First-principles data

Calculations on zinc-blende Sn0.5Ge0.5 (-1% equibiaxial strain in (110)) with PBE yield a volume of 29.7 Å³/atom.

With CHGNet 0.3.0 (machine-learned potential), we obtain for BaCrSb2 (#139) (pressurized to 6 GPa) a volume of 26.5 Å³/atom.